First-principles data

formula, space group, system, method, remark, result
InGaTe2, P2/m, -, HSE06 hybrid DFT, -, calculated direct band gap 1.80 eV
Au2Ta3C2, R-3m, -, r2SCAN meta-GGA, -, volume per atom 14.3 Å^3/atom
Zn2NiWRe2O14, P-31c, -, r²SCAN+rVV10, -, G-modulus 35 GPa; modulus of elasticity 89 GPa
HfIn2Y6N9, P-31m, -, r2SCAN meta-GGA, -, compression modulus 181 GPa
V2MnO7, P21, -, r²SCAN+U, -, net spin moment 0.00 Bohr magnetons per atom
NbLiSeS, Pnma, (100) surface, r²SCAN+rVV10, -, ionization energy 2.27 eV
Ba6Ti5OS15, C2221, (010) surface, r2SCAN meta-GGA, -, ionization energy 4.25 eV
HfTeO5, P-1, -, r2SCAN meta-GGA, -, mass per unit volume 7.59 g/cm³; decomposition energy (negative if stable) 31 meV atom⁻¹; atomization energy per atom 5.42 eV/atom
Be12Cu3Pt2Ge, Imm2, -, r2SCAN meta-GGA, -, compression modulus 157 GPa
Nb8CsO14, C2/m, -, r2SCAN meta-GGA, -, compression modulus 180 GPa
CoGd16Si7O40, P1, -, r2SCAN meta-GGA, the magnetic order is undecided, maximum on-site magnetic moment 6.87 Bohr magnetons; magnetization 0.13 T; E(lowest non-FM order) − E(FM) -5 meV per magnetic atom
MnYGe, Pnma, -, r2SCAN meta-GGA, -, compression modulus 82 GPa
Cu2Al2Te3S, C2, -, r²SCAN+rVV10, -, ΔHf -0.51 eV/atom
CsNaLiBi, P-3m1, -, r²SCAN+rVV10, -, area-weighted mean surface energy from the Wulff construction 0.17 J m⁻²; surface area fraction of the dominant form on the equilibrium crystal shape 59 %; flatness of the equilibrium crystal shape 2.96; elongation of the equilibrium crystal shape 1; formation energy ΔEf for a 5 nm crystallite -0.465 eV/atom
PbSrTe2, P4/mmm, -, r²SCAN+rVV10, -, calculated band gap Eg 1.40 eV
Co4Ge3As, Pm, -, r2SCAN meta-GGA, -, net spin moment 0.00 Bohr magnetons per atom